orthorhombic Rh6Ga5 [Immm, orthorhombic]
functional: r²SCAN
elastic constant (C44): 91.8 GPa
elastic constant (C55): 82.0 GPa
elastic constant (C66): 88.9 GPa